Calculated properties

According to DFT-r2SCAN, the (111) surface plane of Al3Ho2Si2 [C2/m] has an E_surf of 1.2 J/m².

At the DFT-r2SCAN level, the (10-12) surface plane of Pb3Y5 [P6_3/mcm] shows an E_surf of 1.0 J/m².

At the DFT-r2SCAN level, the (112) surface plane of Ca5Si2N6 [C2/c] shows an E_surf of 1.2 J/m².

At the r2SCAN+rVV10 level, the (100) surface plane of La2B4O9 [P-1] shows an E_surf of 1.0 J/m².

According to DFT-r2SCAN, the (100) surface of ScNiP [Pnma] (no spin) has an E_surf of 2.0 J/m².

At the r2SCAN+rVV10 level, the (01-15) surface plane of Fe12As5 [R32] shows an E_surf of 1.4 J/m².

According to r2SCAN+U, the (111) surface plane of FeBi25O40 [P23] (remark: may be polar) has an E_surf of 0.6 J/m².

According to r2SCAN+rVV10, the (102) surface plane of Bi2CdSr [I4/mmm] has an E_surf of 0.6 J/m².

At the DFT-r2SCAN level, the (211) surface plane of Fe13Re3 [Amm2] shows an E_surf of 2.9 J/m².

At the DFT-r2SCAN level, the (121) surface of Sr3Mg7Ga4 [Immm] shows an E_surf of 0.8 J/m².

At the r2SCAN+rVV10 level, the (11-1) surface of Bi2NiMnO6 [P21/c] (remark: may be polar) shows an E_surf of 1.2 J/m².

At the DFT-r2SCAN level, the (131) surface plane of Au3Ag2Mg [Cmmm] shows an E_surf of 0.9 J/m².